{"compound": "SiI₄ on an otherwise clean Ru(0001) surface", "system": "coverage 0.99 per nm², reacted: split into Si (on Ru) and 4 × I (on Ru), 4 I-Si bonds opened", "method": "vdW-DF2", "shortest Si_ads–Ru_surf bond distance [Å]": 2.35}
{"compound": "SiClI adsorbed on Ru/Si-terminated CsCl-type RuSi(110)", "method": "rev-vdW-DF2", "smallest bond length between Si of the adsorbate and Ru of the surface [Å]": 2.42, "shortest adsorbate-surface Si-Si bond length [Å]": 2.89, "d(Cl–Si) in the adsorbate [Å]": 2.10, "d(Si–I) in the adsorbate [Å]": 2.52}